DFT results

TM gives a (10-10)-oriented surface of YAuSi (space group P-62m) (12.0 Å thick) an electron work function of 2.9 eV.
HSE06 gives a (101)-oriented surface of Ti$_{5}$GeSb$_{2}$ (space group I4/mcm) (6.9 Å thick) an electron work function of 3.8 eV.
rMS-RPBEl predicts that a (110)-oriented surface of MoPt (space group Pmma) (5.8 Å thick) has an electron work function of 4.4 eV.
r2SCAN gives a (10-10) surface slab of YCuPb (~8 Å thick, outermost Cu replaced by Ag) an electron work function of 4.5 eV.
r2SCAN predicts that a (110)-oriented surface of TiNbCN (space group C2/m) (7.8 Å thick) has an electron work function of 3.1 eV.
optB88-vdW predicts that a (110)-oriented surface of Hf$_{4}$MoPd (space group P4/mmm) (9.4 Å thick) has an electron work function of 4.4 eV.
HSE06 predicts that a (010) surface slab of Hf$_{2}$ZrIn$_{3}$ (t$_{film}$ ≈ 13 Å, surface ∥ parent {110}_tet, Sn replacing the outermost In) has an electron work function of 3.7 eV.
r2SCAN predicts that a (100)-oriented surface of RuIr$_{3}$Co (space group C2/m) (9.7 Å thick) (remark: doubtful) has an electron work function of 5.0 eV.
PBEsol gives a (10-10)-oriented surface of SnAs (space group P6$_{3}$/mmc) (6.9 Å thick) an electron work function of 4.7 eV.
PBEsol gives the (001) surface of Zr2ZnN (space group Cmcm) (8.8 Å film) an electron work function of 3.5 eV.
LDA predicts that a (100)-oriented surface of Ag$_{4}$Al$_{5}$ (space group I4/mmm) (17.1 Å thick) has an electron work function of 4.4 eV.
PBEsol gives a (111)-oriented surface of Ti$_{2}$Co$_{6}$B (space group Fm-3m) (4.2 Å thick) an electron work function of 5.1 eV.